Simulation summary

r²SCAN predicts that CuScTi9N9 [P-1] has a density of 5.46 g/cm³, a cohesive energy of 6.31 eV/atom and a states at Fermi level of 0.38 per eV per atom. r²SCAN predicts that an ordered Ta₂.₅Nb₂.₅Mo(111̄) slab [C2/m, No. 12] has a surface energy of 2.8 J/m².